formula  space group  case  functional  result
NbTi3Si4  Pmmm  -  DFT-PBEsol  first-shell Si bond distance (max.) 2.894 Å
SiGe5N8  Pm  +0.8% biaxial strain in the (001) plane  DFT-r2SCAN  first-shell Si bond distance (max.) 1.789 Å; out-of-plane strain ε_⊥ for the (001) orientation -0.644 %
Sc₂GeSiO₇  Cm  under biaxial strain of +0.8% in the (001) plane  DFT-PBEsol  first-shell Si bond distance (max.) 1.659 Å; out-of-plane strain ε_⊥ for the (001) orientation -0.825 %
GeSiO4  Cmmm  at 3 GPa  DFT-PBEsol  first-shell Si bond distance (max.) 1.795 Å; volumetric change -1.121 %
W₃Ge₂Si₄  Cm  at 2 GPa  DFT-r2SCAN  first-shell Si bond distance (max.) 2.699 Å; volumetric change -0.899 %
MoPt₂Si₃ (molybdenum platinum silicide)  Pmc2₁  +1% strain applied along the [100] axis  DFT-r2SCAN  first-shell Si bond distance (max.) 2.738 Å; mean lateral strain ε_lat -0.301 %
ordered Sn₀.₂₅Ge₀.₂₅Si₀.₅O₂  Immm  -  DFT-PBEsol  first-shell Si bond distance (max.) 1.860 Å
TiSiO₄  Pnc2  under biaxial strain of -1% in the (001) plane  DFT-PBE  first-shell Si bond distance (max.) 1.902 Å; out-of-plane strain ε_⊥ for the (001) orientation 0.868 %